Calculated properties

trigonal Hf2TaS5Te (P3m1), neutral antisite Hf on the Ta sublattice (HfTa), 36-atom supercell; DFT-r2SCAN (remark: doubtful); near-Fermi-level density of states (DOS, window half-width ≈ 0.4 eV) 0.304 states/eV per atom
Mo (Im-3m); HISS; near-Fermi-level density of states (DOS, window half-width ≈ 0.4 eV) 0.416 states/eV per atom
rhombohedral AgCu (R-3m), substitutional Cd on the Ag site (CdAg) (site 3 of 3), dopant: Cd, 20%; DFT-PBEsol; near-Fermi-level density of states (DOS, window half-width ≈ 0.4 eV) 0.288 states/eV per atom
orthorhombic Mg2CdY3Au2Ag (Amm2); DFT (LDA); near-Fermi-level density of states (DOS, window half-width ≈ 0.4 eV) 0.739 states/eV per atom
Pd5SnTe2, neutral antisite Pd on the Sn sublattice (PdSn) in a sheet, 32-atom supercell; DFT-r2SCAN; near-Fermi-level density of states (DOS, window half-width ≈ 0.4 eV) 0.535 states/eV per atom
rhombohedral Zr4NbCN4 (R-3m), neutral antisite Nb on the Zr sublattice (NbZr) (next to 6 N), 30-atom supercell; AM05; near-Fermi-level density of states (DOS, window half-width ≈ 0.4 eV) 0.292 states/eV per atom
trigonal NbW3MoC5 (P3m1), neutral C monovacancy (VC) (site 3 of 5), 40-atom supercell; HSE12s; near-Fermi-level density of states (DOS, window half-width ≈ 0.4 eV) 0.231 states/eV per atom
BaVO2H (P4/mmm), neutral O interstitial, 30-atom cell; DFT-HSE06; near-Fermi-level density of states (DOS, window half-width ≈ 0.4 eV) 0.003 states/eV per atom; net magnetic moment of the simulation cell (spin only) 12 μ_B; maximum site-projected spin moment 1.580 μ_B
cubic MgY3N (Pm-3m), neutral Mg monovacancy (VMg), 40-atom supercell; optB88-vdW; near-Fermi-level density of states (DOS, window half-width ≈ 0.4 eV) 0.884 states/eV per atom
tetragonal Ti2AlSn (P4/mmm), neutral native Al interstitial (Al_i), 32-atom supercell; DFT (LDA); near-Fermi-level density of states (DOS, window half-width ≈ 0.4 eV) 0.769 states/eV per atom
LaCuZnGa2 (I-4m2), neutral Cu-on-Ga antisite, 25-atom cell; DFT-HSE06; near-Fermi-level density of states (DOS, window half-width ≈ 0.4 eV) 0.392 states/eV per atom
Re2Al (I4/mmm); DFT-r2SCAN; near-Fermi-level density of states (DOS, window half-width ≈ 0.4 eV) 0.422 states/eV per atom
monoclinic Ni5As2 (C2/c), neutral Ni monovacancy (VNi) (13-fold site), 28-atom supercell; DFT-r2SCAN; near-Fermi-level density of states (DOS, window half-width ≈ 0.4 eV) 0.643 states/eV per atom
HfCu2Al (P63/mmc), neutral Cu interstitial, 32-atom cell; r2SCAN+D3(BJ)-ATM; near-Fermi-level density of states (DOS, window half-width ≈ 0.4 eV) 0.315 states/eV per atom
tetragonal UCo2Ge2 (I4/mmm); DFT-HSE06; near-Fermi-level density of states (DOS, window half-width ≈ 0.4 eV) 0.441 states/eV per atom; spin polarization around the Fermi energy -25.49 %; maximum site-projected spin moment 1.773 μ_B
tetragonal La2CoNiN (P4/mmm); AM05; near-Fermi-level density of states (DOS, window half-width ≈ 0.4 eV) 0.663 states/eV per atom
NbNiSn (P63/mmc), neutral Sn vacancy, 36-atom cell; HISS; near-Fermi-level density of states (DOS, window half-width ≈ 0.4 eV) 0.416 states/eV per atom
super-Cmcm indium monoantimonide, substitutional Na on the In site (NaIn) (site 1 of 2), site fraction 1/12; SG4 (remark: doubtful); near-Fermi-level density of states (DOS, window half-width ≈ 0.4 eV) 0.374 states/eV per atom
tetragonal BaAu2Ga2 (I4/mmm), substitutional Pd on the Au site (PdAu), site fraction 1/10; DFT-r2SCAN; near-Fermi-level density of states (DOS, window half-width ≈ 0.4 eV) 0.500 states/eV per atom
monoclinic ordered Ta0.375Nb0.625P (Cm), substitutional C on the P site (CP) (site 4 of 8), site fraction 1/16; DFT-HSE06; near-Fermi-level density of states (DOS, window half-width ≈ 0.4 eV) 0.184 states/eV per atom
hexagonal Ti4NiGaN2 (P-6m2); DFT-HSE06; near-Fermi-level density of states (DOS, window half-width ≈ 0.4 eV) 0.429 states/eV per atom
rhombohedral Sr2Ir3Rh (R-3m), neutral Sr monovacancy (VSr), 24-atom supercell; DFT-r2SCAN; near-Fermi-level density of states (DOS, window half-width ≈ 0.4 eV) 1.007 states/eV per atom
TaWMo3N5 (P3m1), neutral Ta vacancy, 40-atom cell; DFT-r2SCAN; near-Fermi-level density of states (DOS, window half-width ≈ 0.4 eV) 0.459 states/eV per atom
Ni5Sn7 (I4mm); DFT-HSE06; near-Fermi-level density of states (DOS, window half-width ≈ 0.4 eV) 0.295 states/eV per atom